Simulation summary

Within rev-vdW-DF2, the band of the twist of BH2 bonded to two Ge (one mode per cell) at the reacting site after the step BH3(g) + H* → BH2* + H2(g) (at a surface Ge atom next to Ge) on H-covered Si(001)-2×1 (2.4 nm² cell) (remark: not checked against measurements; the product may have lower forms) is found to have a per-cell infrared absorption intensity for light polarized normal to the surface of 0.0 km/mol.

Within rev-vdW-DF2, the band of the O-H stretch of hydrogen-bonded OH bonded to Si (one mode per cell) at the reacting site before the step O-H* + (O)2HfCl2* → (O)3HfCl* + HCl (earlier: HfCl4 binds at O-H and loses Cl as HCl, then the grafted group loses Cl as HCl to another O-H) on a-SiO2 (4.1 OH/nm²) (lateral cell size 1.5 nm²) (remark: not checked against measurements; one small patch, and a learned potential made the glass) is found to have a per-cell infrared absorption intensity for light polarized normal to the surface of 150 km/mol.